compound, symmetry, functional, calculated band gap [eV]
CuCd3InS5, "C2, no. 5", DFT-HSE06, 1.1